RPBE gives Co (P63/mmc) (in uniaxial strain normal to (11-20), lateral lattice held) (remark: past the first instability in PBEsol) a true stress at 19.5% elongation of 22.1 GPa, a true stress at 21% elongation of 22.7 GPa, a true stress at 24% elongation of 23.7 GPa, a true stress at 25.5% elongation of 24.0 GPa, a true stress at 27% elongation of 24.5 GPa and a true stress at 28.5% elongation of 24.9 GPa.
GGA-PBEsol predicts that an ordered alloy formed by replacing 1 out of every 16 Ru atoms with Ca in ruthenium (P63/mmc) (neutral Ru15Ca cell of symmetry P-6m2, in tension along [0001], other stresses relaxed) has a true stress at 1% elongation of 4.32 GPa, a true stress at 2.5% elongation of 10.3 GPa, a true stress at 5% elongation of 18.5 GPa, a true stress at 7.5% elongation of 24.5 GPa, a true stress at 10% elongation of 28.0 GPa and a true stress at 12.5% elongation of 30.0 GPa.